DFT results

[r²SCAN with semicore states] amorphous indium gallium oxide with an atomic In:Ga ratio of 1:5, O atom (bonded to 3 Ga at 1.88 to 1.95 Å), defect-free, quenched sample 6 (remark: such values missed their lab check; a learned potential made the glass): C_Q (e²qQ/h) of ¹⁷O = 6.10 MHz